First-principles data

When ScY6S8 [Fm-3m, no. 225] is calculated with r2SCAN meta-GGA, the electron-phonon resistivity at 300 K is 30.0 μΩ cm.

We ran r2SCAN meta-GGA on Pd3Pr2Ge5 [Ibam, no. 72] and found that its electron-phonon resistivity at 300 K is 47.7 μΩ cm.

When Ru2HoSiC [Cmcm, no. 63] is calculated with DFT (PBEsol), the electron-phonon resistivity at 300 K is 37.1 μΩ cm.

We ran DFT (PBEsol) on AlTc [P4/nmm, no. 129] and found that its electron-phonon resistivity at 300 K is 22.8 μΩ cm.

When Ru2MgSb [Fm-3m, no. 225] is calculated with r2SCAN meta-GGA, the electron-phonon resistivity at 300 K is 4.3 μΩ cm.

We ran r2SCAN meta-GGA on ZnAgPr [Imm2, no. 44] and found that its electron-phonon resistivity at 300 K is 63.1 μΩ cm.

We ran r2SCAN meta-GGA on Sc5As2Se4 [C2/m, no. 12] and found that its electron-phonon resistivity at 300 K is 28.5 μΩ cm.

We ran DFT (PBEsol) on V2SiC [P6_3/mmc, no. 194] and found that its electron-phonon resistivity at 300 K is 23.1 μΩ cm.

We ran r2SCAN meta-GGA on ZnPdTm [P-62m, no. 189] and found that its electron-phonon resistivity at 300 K is 52.7 μΩ cm.

When Sc6As5Se [C2/m, no. 12] is calculated with r2SCAN meta-GGA, the electron-phonon resistivity at 300 K is 16.2 μΩ cm.

We ran r2SCAN meta-GGA on Ti3ZnN2 [P6_3/mmc, no. 194] and found that its electron-phonon resistivity at 300 K is 49.9 μΩ cm.

We ran r2SCAN meta-GGA on In2Cu3 [P-3m1, no. 164] and found that its electron-phonon resistivity at 300 K is 6.5 μΩ cm.